Computed values

## barium gallate (BaGa2O4) (P2_1, monoclinic), constrained to the SrGa2O4 lattice
r²SCAN+D4 results
mean electronic relative permittivity: 3.312
long-wavelength refractive index (mean over directions): 1.820